Computed values

| Crystal | Space group | observed | Functional | Remark | Result |
|---|---|---|---|---|---|
| Br$_{6}$MoTlV | Cm, #8 | - | r2SCAN+U+rVV10 | - | magnetic moment per atom 0.00 Bohr magnetons per atom |
| H$_{6}$Na$_{3}$Rh | P2$_{1}$/c, #14 | - | r2SCAN | - | mass per unit volume 2.78 g/cc; energy relative to competing phases 21 meV atom⁻¹; atomization energy per atom 2.66 eV atom⁻¹ |
| CsMnFeF6 | Imma | - | r2SCAN | - | magnetic moment per atom 0.00 Bohr magnetons per atom |
| Gd2ZnAl3 | P63/mmc | - | PBE, from the elastic constants | - | longitudinal elastic wave velocity of the polycrystalline aggregate 4.60 km/s; polycrystalline shear wave velocity v$_{s}$ 2.73 km/s; Θ$_{D}$ (elastic) 329 K |
| C$_{2}$EuO$_{6}$Sr | R$\bar{3}$, #148 | - | r2SCAN+rVV10 | - | mass per unit volume 4.23 g/cc; energy relative to competing phases 68 meV atom⁻¹; atomization energy per atom 6.09 eV atom⁻¹ |
| Li2YScO4 | P2/c | - | an optimally tuned hybrid (PBE-based) | - | tuned short-range Fock exchange fraction α 27.6 %; Wannier spread Ω of the orbital used for tuning 1.19 Å² |
| BP$_{3}$W$_{5}$ | P6$_{3}$/mcm, #193 | - | PBE | - | heat of formation -0.07 eV atom⁻¹ |
| Ga$_{2}$LaRu$_{2}$ | I4/mmm, #139 | - | r2SCAN | - | mass per unit volume 8.48 g/cc; energy relative to competing phases 33 meV atom⁻¹; atomization energy per atom 4.92 eV atom⁻¹; DOS at E$_{F}$ 0.68 per eV per atom |
| CsOS$_{2}$V$_{2}$ | P4/mmm, #123 | - | r2SCAN+rVV10 | - | heat of formation -1.82 eV atom⁻¹ |
| CaGa$_{4}$Ir$_{4}$ | I4/mmm, #139 | - | r2SCAN | - | shear modulus μ 73.3 GPa; elastic modulus 190 GPa |
| Cs2PbBr4 | I4/mmm | - | HSE06, on r2SCAN+rVV10's cells | - | HSE06 band gap volume deformation potential 2.90 eV; dE_g/dP (HSE06) -169.0 meV per GPa |
| Cs2ZnCoO4 | I-4 | - | r2SCAN | - | mass per unit volume 5.18 g/cc; atomization energy per atom 3.83 eV atom⁻¹ |
| CuLaO$_{6}$Tc$_{2}$ | R32, #155 | - | r2SCAN | - | maximum atomic magnetic moment μ$_{max}$ 1.44 Bohr magnetons; saturation magnetic polarisation J$_{s}$ 0.00 T; FM stabilisation energy against the most favourable competing order -272 meV per magnetic atom |
| Bi$_{2}$BrO$_{4}$Y | P4/mmm, #123 | - | HSE06 | - | HSE06 bulk modulus 72 GPa; shear modulus (HSE06) 41 GPa; modulus of elasticity (HSE06) 103 GPa |
| MnO$_{2}$ | I4$_{1}$/amd, #141 | MnO2 (phase not stated): formation enthalpy = -124.5 kcal/mol, or -1.8 eV/atom (298 K, crystalline) | r2SCAN+U | - | heat of formation -1.74 eV atom⁻¹ |
| RbPb2ClF4 | P4/mmm | - | HSEsol | - | magnetic moment per atom 0.00 Bohr magnetons per atom |
| Ca$_{2}$N$_{2}$Zn | I4/mmm, #139 | - | DD-RSH-CAM with spin-orbit coupling | - | calculated difference between the lowest direct and fundamental band gaps (E$_{dir}$ − E$_{g}$) in DD-RSH-CAM 0.13 eV |
| Al$_{3}$Te$_{5}$Tl | Cm, #8 | - | r2SCAN+rVV10 | - | average volume per atom 34.2 Å³ per atom |
| PdCrO2 | R-3m | - | r2SCAN+U | - | shear modulus μ 73 GPa; elastic modulus 193 GPa |
| GaHMnNi$_{2}$ | P4/mmm, #123 | - | r2SCAN | - | heat of formation -0.24 eV atom⁻¹ |
| La$_{3}$Mg | Pm$\bar{3}$m, #221 | - | PBE | - | average volume per atom 33.7 Å³ per atom |
| S$_{3}$SbTl$_{3}$ | R3m, #160 | band gap = 1.8 eV | HSEsol | - | calculated band gap E$_{g}$ 1.87 eV |
| CoKNiSe$_{2}$ | I$\bar{4}$m2, #119 | - | r2SCAN | - | average volume per atom 20.8 Å³ per atom |
| CaO$_{6}$ | Ccce, #68 | - | r2SCAN | - | magnetic moment per atom 0.00 Bohr magnetons per atom |
| AuMg$_{3}$ | Pm$\bar{3}$m, #221 | - | r2SCAN | - | calculated band gap E$_{g}$ 0.00 eV |
| Mn$_{9}$Sn$_{8}$Sr$_{2}$ | Cm, #8 | - | r2SCAN | the magnetic order is undecided | magnetic moment per atom 0.18 Bohr magnetons per atom |
| F$_{2}$Sr | P4/nmm, #129 | F2Sr (Fm-3m): bulk modulus = 69.9 GPa (300 K, from single-crystal elastic constants) | r2SCAN | - | bulk elastic modulus 69 GPa |
| NNa$_{3}$ | Fm$\bar{3}$m, #225 | - | r2SCAN | - | mass per unit volume 2.42 g/cc; energy relative to competing phases 422 meV atom⁻¹ |
| AuCa$_{2}$Ge$_{2}$Zn | Pmc2$_{1}$, #26 | - | r2SCAN | - | heat of formation -0.66 eV atom⁻¹ |
| F$_{4}$S | I$\bar{4}$3m, #217 | - | r2SCAN+D4 | - | heat of formation -1.68 eV atom⁻¹ |
| CoF$_{3}$Tl | Pm$\bar{3}$m, #221 | - | r2SCAN+U fit to orders | - | magnon bandwidth from energy mapping 26 meV; Weiss constant from a fit to ordered spin states -167 K; magnon velocity from energy mapping 9.6 km/s; molecular-field Néel point (fit to ordered spin states) 154 K |
| A15 Nb$_{3}$Pt | Pm$\bar{3}$n, #223 | - | r2SCAN | - | bulk elastic modulus 216 GPa |